First-principles data

With r2SCAN shifted to the HSE06 gap, we obtain for Ca2Mg(PO4)2·2H2O (P-1, no. 2) a refractive index at 589 nm in a direction 15° from the a axis of 1.63, a principal refractive index at 589 nm (axis nearly normal to the ab plane) of 1.64 and an index of refraction at 31° to the b-axis for a wavelength of 589 nm of 1.66. Calculations on AgO (I41/a) with r2SCAN shifted to the HSE06 gap yield a real part of the refractive index at 589 nm with the electric field perpendicular to c of 3.46 and a n (E ∥ c, λ = 589 nm) of 3.50. Calculations on CsCdCrCl6 (P312, no. 149) with r2SCAN+U+rVV10 shifted to the HSE06 gap yield a real part of the refractive index at 589 nm with the electric field perpendicular to c of 1.76 and a n (E ∥ c, λ = 589 nm) of 1.74. Calculations on Na2PbUS4 (P2/m, no. 10) with r2SCAN shifted to the HSE06 gap yield a 589 nm index of refraction with vibration direction approximately normal to (100) of 2.29, a refractive index at 589 nm at 7° to the c axis of 2.53 and a n (E ∥ b, λ = 589 nm) of 2.58. Calculations on Nd7S6Cl9 (P2/c, no. 13) with r2SCAN+rVV10 shifted to the HSE06 gap yield a n (E ∥ b, λ = 589 nm) of 2.19, a refractive index at 589 nm at 32° to the c axis of 2.29 and a refractive index at 589 nm in a direction 39° from the a axis of 2.31. With r2SCAN shifted to the HSE06 gap, we obtain for Sr3H5F (Cmcm, no. 63) a real part of the refractive index for E ∥ a at 589 nm of 1.88, a n (E ∥ b, λ = 589 nm) of 1.87 and a n (E ∥ c, λ = 589 nm) of 1.88. With r2SCAN shifted to the HSE06 gap, we obtain for Ra2CeO4 (Pbam, no. 55) a real part of the refractive index for E ∥ a at 589 nm of 2.01, a n (E ∥ b, λ = 589 nm) of 2.05 and a n (E ∥ c, λ = 589 nm) of 2.08. Calculations on CsAu2F7 (C2/c) with r2SCAN shifted to the HSE06 gap yield a principal refractive index at 589 nm (axis nearly normal to the ab plane) of 1.53, a n (E ∥ b, λ = 589 nm) of 1.69 and a refractive index at 589 nm in a direction 8° from the a axis of 1.73. With r2SCAN+U shifted to the HSE06 gap, we obtain for InCrTaO6 (P42nm) a real part of the refractive index at 589 nm with the electric field perpendicular to c of 2.85 and a n (E ∥ c, λ = 589 nm) of 2.60. With r2SCAN shifted to the HSE06 gap, we obtain for Cu2MgSiTeSe3 (Cm) a n (E ∥ b, λ = 589 nm) of 2.89, a real part of the refractive index for E ∥ a at 589 nm of 2.99 and a RI (λ = 589 nm, ⊥ ab plane) of 3.18. With r2SCAN+rVV10 shifted to the HSE06 gap, we obtain for CsGdCdS3 (Cmcm) a real part of the refractive index for E ∥ a at 589 nm of 2.30, a n (E ∥ b, λ = 589 nm) of 2.19 and a n (E ∥ c, λ = 589 nm) of 2.32. With r2SCAN+rVV10 shifted to the HSE06 gap, we obtain for Tl2HfSe3 (P21/m) a n (E ∥ c, λ = 589 nm) of 3.44, a RI (589 nm, ⊥ bc plane) of 3.60 and a n (E ∥ b, λ = 589 nm) of 3.76. Calculations on manganese(II) carbonate (P2/c, no. 13) with r2SCAN+U shifted to the HSE06 gap yield a refractive index at 589 nm at 30° to the c axis of 1.61, a n (E ∥ b, λ = 589 nm) of 1.81 and a refractive index at 589 nm in a direction 46° from the a axis of 1.84. When MnCO3 (rhodochrosite, R-3c) is measured, the refractive index is 1.816 (single crystal, at 589 nm, in the basal plane, typical natural crystal, varies with composition). Calculations on MnV3O9 (C2/c, no. 15) with r2SCAN+U shifted to the HSE06 gap yield a n (E ∥ b, λ = 589 nm) of 2.19, a principal refractive index at 589 nm (axis nearly normal to the ab plane) of 2.19 and a refractive index at 589 nm in a direction 7° from the a axis of 2.23. Calculations on Cs2Ag2HfS4 (C222, no. 21) with r2SCAN+rVV10 shifted to the HSE06 gap yield a real part of the refractive index for E ∥ a at 589 nm of 2.28, a n (E ∥ b, λ = 589 nm) of 2.21 and a n (E ∥ c, λ = 589 nm) of 2.28. Calculations on Na2NpF6 (C2, no. 5) with r2SCAN shifted to the HSE06 gap yield an index of refraction at 21° to the b-axis for a wavelength of 589 nm of 1.54, a refractive index at 589 nm in a direction 41° from the a axis of 1.54 and a n (E ∥ c, λ = 589 nm) of 1.56.